Lu3Tl (P63/mmc) | DFT-r2SCAN (remark: the magnetic order is undecided) | net spin moment 0.36 μ_B/atom
SrZnOSe (P63mc) | DFT-HSE06 | calculated direct gap Eg^dir 3.26 eV | calculated Eg (with SOC) 3.13 eV
CaSc2Rh3 (P4/mmm) | DFT-r2SCAN | net spin moment 0.00 μ_B/atom
zinc blende Ge0.5Si0.5, interstitial Cu | DFT-r2SCAN (remark: may include the filling of a band) | single-atom copper binding energy in the host -1.92 eV
Li3Sr2Ge5 (Ibam) | DFT-r2SCAN | formation enthalpy -0.45 eV per atom
B1 magnesium oxide | derived from the study of a defect (r2SCAN, against HSE06's band edges), and from the study of self-trapping (r2SCAN, with the carrier's self-interaction removed) | energy cost of replacing a hole with a proton -0.28 eV
MgSnO3 (magnesium metastannate) (Cmcm), atoms: as cut | G₀W₀@r2SCAN | calculated electronic energy gap Eg in the G0W0 approximation 4.55 eV [measured: MgSnO3 (phase not stated): optical gap = 3.38 eV (film, direct allowed, spray-deposited from 1:1 Mg:Sn solution, annealed at 500 C, Tauc plot)]
NaLuS2 (sodium lutetium sulfide) (R-3m) | DFT-r2SCAN | shear modulus 37 GPa | Young's modulus 89 GPa